DFT results

Si–Si bond scission by aqueous HF2⁻ in Si(GeH3)2(OH)-SiH3 (SiGe cluster model), 3 further explicit waters, etchant at 1 mol/L, associative path
functional: PBE0-D3(BJ)/SMD//B3LYP-D4
remark: this method missed its lab check
activation free energy at 25 °C (largest rise from the reactants or any earlier minimum): 80.6 kJ mol⁻¹
lg(k/s⁻¹) per bond from Eyring theory at 25 °C and c(etchant) = 1 mol/L: -1.3

the aqueous cleavage of the Si-N bond of Si(NHSiH3)3-NH2 (a cluster model of silicon nitride) by F⁻ with NH4⁺, 3 further explicit waters, etchant at 1 mol/L, its parts already together, associative path
functional: ωB97M-V/C-PCM//B3LYP-D4
remark: this method missed its lab check; ωB97M-V's Si-N barriers are far below those from measured etch rates
activation free energy at 25 °C (largest rise from the reactants or any earlier minimum): 53.6 kJ mol⁻¹
log10(k_Eyring/s⁻¹) per bond at 25 °C with 1 mol/L pre-associated etchant: 3.4

OH⁻-induced rupture of the Ge–Cl bond of Ge(OH)3-Cl in aqueous media, 3 further explicit waters, etchant at 1 mol/L, an alternative to the lowest path found, associative path
functional: LC-ωPBE-D3(BJ)/SMD//B3LYP-D4
remark: this method missed its lab check
activation free energy at 25 °C (largest rise from the reactants or any earlier minimum): 38.6 kJ mol⁻¹

the aqueous oxidation of the Si-H bond of Si(OH)F2-H by HO2⁻, 3 further explicit waters, etchant at 1 mol/L, multistep oxidation
functional: DLPNO-CCSD(T)/CBS//B3LYP-D4 plus ωB97M-V/SMD solvation
remark: this method missed its lab check
free energy of activation ΔG_act (25 °C, max. rise from reactants or any prior minimum, even off-path): 76.0 kJ mol⁻¹
lg(k/s⁻¹) per bond from Eyring theory at 25 °C and c(etchant) = 1 mol/L: -0.5

aqueous oxidation of the Si-B bond of SiH2(OH)-BH3⁻ (a cluster model of boron-doped silicon) by peracetic acid, 3 further explicit waters, etchant at 1 mol/L, one-step oxidation
functional: r²SCAN-D4/SMD//B3LYP-D4
remark: this method missed its lab check
activation free energy at 25 °C (largest rise from the reactants or any earlier minimum): 52.6 kJ mol⁻¹
lg(k/s⁻¹) per bond from Eyring theory at 25 °C and c(etchant) = 1 mol/L: 3.6

HF2⁻-induced rupture of the Si–H bond of SiF3-H in aqueous media, 3 further explicit waters, etchant at 1 mol/L, an alternative to the lowest path found, associative path
functional: LC-ωPBE-D3(BJ)/SMD//B3LYP-D4
remark: this method missed its lab check; rough, as a constrained structure stands in for a saddle
activation free energy at 25 °C (largest rise from the reactants or any earlier minimum): 32.9 kJ mol⁻¹

aqueous cleavage of the Si-O bond of SiH2(OH)-OSiH3 (a cluster model of hydrogen silsesquioxane) by water (helped by H3PO4), 3 further explicit waters, etchant at 1 mol/L, associative path
functional: ωB97M-V/SMD//B3LYP-D4
remark: this method missed its lab check
activation free energy at 25 °C (largest rise from the reactants or any earlier minimum): 78.8 kJ mol⁻¹
lg(k/s⁻¹) per bond from Eyring theory at 25 °C and c(etchant) = 1 mol/L: -1.0
base-10 logarithm of the second-order rate constant per bond in L/(mol·s) from the Eyring equation at 25 °C and infinite dilution: -1.0

the aqueous cleavage of the Si-N bond of Si(NHSiH3)3-NH2 (a cluster model of silicon nitride) by water (helped by H2PO4⁻), 3 further explicit waters, etchant at 1 mol/L, associative path
functional: LC-ωPBE-D3(BJ)/SMD//B3LYP-D4
remark: this method missed its lab check; ωB97M-V's Si-N barriers are far below those from measured etch rates
free energy of activation ΔG_act (25 °C, max. rise from reactants or any prior minimum, even off-path): 58.3 kJ mol⁻¹
lg(k/s⁻¹) per bond from Eyring theory at 25 °C and c(etchant) = 1 mol/L: 2.6

oxidation of the Ge–Si linkage in the SiGe model compound GeH(SiH3)2–SiH3 with AcOOH in H2O, 3 further explicit waters, etchant at 1 mol/L, one-step oxidation
functional: PBE0-D3(BJ)/SMD//B3LYP-D4
remark: this method missed its lab check; ωB97M-V's barriers for Ge and SiGe are far above those from measured etch rates
activation free energy at 25 °C (largest rise from the reactants or any earlier minimum): 99.7 kJ mol⁻¹
lg(k/s⁻¹) per bond from Eyring theory at 25 °C and c(etchant) = 1 mol/L: -4.7

OH⁻-mediated Si–O bond scission in aqueous Si(OH)3-OGa(OH)2(H2O) (a molecular model of gallium silicate), 3 further explicit waters, etchant at 1 mol/L, an alternative to the lowest path found, associative path
functional: r²SCAN-D4/SMD//B3LYP-D4
remark: this method missed its lab check; the metal has fewer neighbors than in many solids, so may react far more easily than its film; the metal may hold too few waters; forms with a further bridge, which can be much lower, were left out
activation free energy at 25 °C (largest rise from the reactants or any earlier minimum): 93.3 kJ mol⁻¹

splitting of Si(CH3)(OH)2–OSiH3 (a cluster mimicking low-k organosilica) at the Si–O bond by H3PO4 and H3O⁺ acting together in water, 3 further explicit waters, etchant at 1 mol/L, its parts already together, associative path
functional: PBE0-D3(BJ)/SMD//B3LYP-D4
remark: this method missed its lab check
activation free energy at 25 °C (largest rise from the reactants or any earlier minimum): 70.4 kJ mol⁻¹
log10(k_Eyring/s⁻¹) per bond at 25 °C with 1 mol/L pre-associated etchant: 0.5

breaking of the Si-N bond by HF2⁻(aq) in SiN_x modeled as the cluster Si(NHSiH3)(NH2)2-NHSiH3, 3 further explicit waters, etchant at 1 mol/L, an alternative to the lowest path found, associative path
functional: PBE0-D3(BJ)/SMD//B3LYP-D4
remark: this method missed its lab check; ωB97M-V's Si-N barriers are far below those from measured etch rates
activation free energy at 25 °C (largest rise from the reactants or any earlier minimum): 67.2 kJ mol⁻¹

Si-N bond-breaking reaction in wet etching of silicon nitride by aqueous HF plus H3O⁺ (cluster model SiF3-NH2), 3 further explicit waters, etchant at 1 mol/L, its parts already together, an alternative to the lowest path found, associative path
functional: r²SCAN-D4/SMD//B3LYP-D4
remark: this method missed its lab check; ωB97M-V's Si-N barriers are far below those from measured etch rates
activation free energy at 25 °C (largest rise from the reactants or any earlier minimum): 73.9 kJ mol⁻¹

splitting of the germanium–hydrogen bond of Ge(SiH3)2(OH)–H (a cluster mimicking SiGe) by the HF2⁻ anion in water, 3 further explicit waters, etchant at 1 mol/L, an alternative to the lowest path found, associative path
functional: ωB97M-V/SMD//B3LYP-D4
remark: this method missed its lab check; rough, as a constrained structure stands in for a saddle; ωB97M-V's barriers for Ge and SiGe are far above those from measured etch rates
activation free energy at 25 °C (largest rise from the reactants or any earlier minimum): 111.5 kJ mol⁻¹

silicon nitride Si-N hydrolysis (aqueous, H2PO4⁻-assisted, cluster model Si(NHSiH3)2F-NHSiH3), 3 further explicit waters, etchant at 1 mol/L, an alternative to the lowest path found, associative path
functional: LC-ωPBE-D3(BJ)/SMD//B3LYP-D4
remark: this method missed its lab check; ωB97M-V's Si-N barriers are far below those from measured etch rates
activation free energy at 25 °C (largest rise from the reactants or any earlier minimum): 44.3 kJ mol⁻¹

bond-cleaving attack of HF, accompanied by HCl, on the Si–N bond of the Si3N4 cluster model Si(NHSiH3)2(OH)-NHSiH3 in water, 3 further explicit waters, etchant at 1 mol/L, its parts already together, associative path
functional: r²SCAN-D4/SMD//B3LYP-D4
remark: this method missed its lab check; ωB97M-V's Si-N barriers are far below those from measured etch rates
activation free energy at 25 °C (largest rise from the reactants or any earlier minimum): 31.7 kJ mol⁻¹
log10(k_Eyring/s⁻¹) per bond at 25 °C with 1 mol/L pre-associated etchant: 7.2

OH⁻-induced rupture of the Ge–H bond of GeH3-H in aqueous media, 3 further explicit waters, etchant at 1 mol/L, associative path
functional: ωB97M-V/C-PCM//B3LYP-D4
remark: this method missed its lab check; rough, as its top isn't a saddle; ωB97M-V's barriers for Ge and SiGe are far above those from measured etch rates
activation free energy at 25 °C (largest rise from the reactants or any earlier minimum): 116.2 kJ mol⁻¹
lg(k/s⁻¹) per bond from Eyring theory at 25 °C and c(etchant) = 1 mol/L: -7.6

aqueous Ge(SiH3)(OH)2-SiH3 + F⁻ reaction (Ge–Si cleavage, SiGe cluster model), 3 further explicit waters, etchant at 1 mol/L, associative path
functional: ωB97M-V/C-PCM//B3LYP-D4
remark: this method missed its lab check; ωB97M-V's barriers for Ge and SiGe are far above those from measured etch rates
activation free energy at 25 °C (largest rise from the reactants or any earlier minimum): 113.2 kJ mol⁻¹
lg(k/s⁻¹) per bond from Eyring theory at 25 °C and c(etchant) = 1 mol/L: -7.0

Zr–O bond cleavage in ZrF3-OZr(OH)3 (a cluster model of ZrO2) by HF together with H3O⁺ in aqueous solution, 3 further explicit waters, etchant at 1 mol/L, its parts already together, an alternative to the lowest path found, a path on which the metal first binds the new group
functional: ωB97M-V/SMD//B3LYP-D4
remark: this method missed its lab check; the metal has fewer neighbors than in many solids, so may react far more easily than its film; the metal may hold too few waters; ωB97M-V's barriers on metals are below measured ones; forms with a further bridge, which can be much lower, were left out
activation free energy at 25 °C (largest rise from the reactants or any earlier minimum): 59.7 kJ mol⁻¹

aqueous cleavage of the Si-O bond of Si(OH)2-O in the ring Si(OH)2O(SiH2O)4 (a cluster model of SiO2) by OH⁻, 3 further explicit waters, etchant at 1 mol/L, associative path
functional: r²SCAN-D4/SMD//B3LYP-D4
remark: this method missed its lab check
activation free energy at 25 °C (largest rise from the reactants or any earlier minimum): 61.9 kJ mol⁻¹
lg(k/s⁻¹) per bond from Eyring theory at 25 °C and c(etchant) = 1 mol/L: 2.0

aqueous cleavage of the Hf-O bond of Hf(OH)3-OZr(OH)3 (a cluster model of doped or mixed HfO2) by H2O2 (keeping its O-O bond), 3 further explicit waters, etchant at 1 mol/L, an alternative to the lowest path found, a path on which the metal first binds the new group
functional: ωB97M-V/SMD//B3LYP-D4
remark: this method missed its lab check; the metal has fewer neighbors than in many solids, so may react far more easily than its film; the metal may hold too few waters; ωB97M-V's barriers on metals are below measured ones; forms with a further bridge, which can be much lower, were left out
activation free energy at 25 °C (largest rise from the reactants or any earlier minimum): 73.9 kJ mol⁻¹

aqueous cleavage of the Si-O bond of Si(OH)-O at a corner of the cube Si8O12, whose other corners bear H (a cluster model of SiO2) by water, 3 further explicit waters, in pure water, associative path
functional: LC-ωPBE-D3(BJ)/SMD//B3LYP-D4
remark: this method missed its lab check
activation free energy at 25 °C (largest rise from the reactants or any earlier minimum): 96.0 kJ mol⁻¹
log10 of the reaction rate per bond in 1/s from the Eyring equation for pure water at 25 °C: -4.0

breaking of the Si-O bond of Si(OH)3-OH with H2SO4 as the aqueous etchant, 3 further explicit waters, etchant at 1 mol/L, its parts already together, associative path
functional: r²SCAN-D4/SMD//B3LYP-D4
remark: this method missed its lab check
activation free energy at 25 °C (largest rise from the reactants or any earlier minimum): 46.6 kJ mol⁻¹
log10(k_Eyring/s⁻¹) per bond at 25 °C with 1 mol/L pre-associated etchant: 4.6

attack of HF(aq) that breaks the Si–N bond of Si(NH2)2F-NHSiH3 (a cluster representing silicon nitride), no further explicit waters, etchant at 1 mol/L, associative path
functional: ωB97M-V/SMD//B3LYP-D4
remark: this method missed its lab check; probably overstates the barrier, as another protonated group would leave first; ωB97M-V's Si-N barriers are far below those from measured etch rates
free energy of activation ΔG_act (25 °C, max. rise from reactants or any prior minimum, even off-path): 126.1 kJ mol⁻¹
lg(k/s⁻¹) per bond from Eyring theory at 25 °C and c(etchant) = 1 mol/L: -9.3
base-10 logarithm of the second-order rate constant per bond in L/(mol·s) from the Eyring equation at 25 °C and infinite dilution: 4.2

Si–Cl bond cleavage by F⁻ in Si(SiH3)3–Cl (a cluster model of halogen-etched silicon) in aqueous solution, 3 further explicit waters, etchant at 1 mol/L, associative path
functional: LC-ωPBE-D3(BJ)/SMD//B3LYP-D4
remark: this method missed its lab check; rough, as its top isn't a saddle
activation free energy at 25 °C (largest rise from the reactants or any earlier minimum): 47.3 kJ mol⁻¹
lg(k/s⁻¹) per bond from Eyring theory at 25 °C and c(etchant) = 1 mol/L: 4.5

the aqueous cleavage of the Si-N bond of Si(NHSiH3)2(OH)-NHSiH3 (a cluster model of silicon nitride) by water (helped by NH4⁺), 3 further explicit waters, etchant at 1 mol/L, associative path
functional: PBE0-D3(BJ)/SMD//B3LYP-D4
remark: this method missed its lab check; ωB97M-V's Si-N barriers are far below those from measured etch rates
activation free energy at 25 °C (largest rise from the reactants or any earlier minimum): 89.2 kJ mol⁻¹
lg(k/s⁻¹) per bond from Eyring theory at 25 °C and c(etchant) = 1 mol/L: -2.8

the aqueous cleavage of the Si-O bond of Si(OH)F2-OSi(OH)3 (a cluster model of SiO2) by HF, 3 further explicit waters, etchant at 1 mol/L, an alternative to the lowest path found, associative path
functional: ωB97M-V/C-PCM//B3LYP-D4
remark: this method missed its lab check
activation free energy at 25 °C (largest rise from the reactants or any earlier minimum): 42.3 kJ mol⁻¹

the aqueous cleavage of the Si-C bond of SiF3-CH3 (a cluster model of a low-k organosilicate) by water, 2 further explicit waters, in pure water, an alternative to the lowest path found, associative path
functional: PBE0-D3(BJ)/SMD//B3LYP-D4
remark: this method missed its lab check
activation free energy at 25 °C (largest rise from the reactants or any earlier minimum): 157.0 kJ mol⁻¹

the aqueous cleavage of the Hf-O bond of Hf(OH)3-OZr(OH)3 (a cluster model of doped or mixed HfO2) by H3PO4, 3 further explicit waters, etchant at 1 mol/L, a path on which the metal first binds the new group
functional: ωB97M-V/C-PCM//B3LYP-D4
remark: this method missed its lab check; rough, as its top isn't a saddle; B3LYP-D4 and ωB97M-V disagree, so the saddle may be misplaced; the metal has fewer neighbors than in many solids, so may react far more easily than its film; the metal may hold too few waters; ωB97M-V's barriers on metals are below measured ones; forms with a further bridge, which can be much lower, were left out
free energy of activation ΔG_act (25 °C, max. rise from reactants or any prior minimum, even off-path): 132.1 kJ mol⁻¹
lg(k/s⁻¹) per bond from Eyring theory at 25 °C and c(etchant) = 1 mol/L: -10.3

attack of HCl(aq) that breaks the Si–N bond of Si(NH2)2(OH)-NHSiH3 (a cluster representing silicon nitride), 3 further explicit waters, etchant at 1 mol/L, its parts already together, associative path
functional: ωB97M-V/C-PCM//B3LYP-D4
remark: this method missed its lab check; probably overstates the barrier, as another protonated group would leave first; ωB97M-V's Si-N barriers are far below those from measured etch rates
activation free energy at 25 °C (largest rise from the reactants or any earlier minimum): 108.7 kJ mol⁻¹
log10(k_Eyring/s⁻¹) per bond at 25 °C with 1 mol/L pre-associated etchant: -6.2

the aqueous cleavage of the Si-O bond of Si(OH)3-OAs(OH)2 (a cluster model of arsenic-doped oxide) by water (helped by H3PO4), 3 further explicit waters, etchant at 1 mol/L, an alternative to the lowest path found, associative path
functional: ωB97M-V/C-PCM//B3LYP-D4
remark: this method missed its lab check
activation free energy at 25 °C (largest rise from the reactants or any earlier minimum): 85.4 kJ mol⁻¹

Si–Si hydrolysis of Si(SiH3)(OH)2-SiH3 (silicon cluster model, aqueous, HF-assisted), 3 further explicit waters, etchant at 1 mol/L, direct path with no adduct
functional: r²SCAN-D4/SMD//B3LYP-D4
remark: this method missed its lab check
activation free energy at 25 °C (largest rise from the reactants or any earlier minimum): 90.5 kJ mol⁻¹
lg(k/s⁻¹) per bond from Eyring theory at 25 °C and c(etchant) = 1 mol/L: -3.1